Simulation summary

We ran G₀W₀@r²SCAN on NiSb2O6 (P42/mnm) (start: r²SCAN) and found that its splitting of the conduction edge between the spins by G0W0 from r2SCAN is 0.00 eV and its splitting of the valence edge between the spins by G0W0 from r2SCAN is 0.00 eV.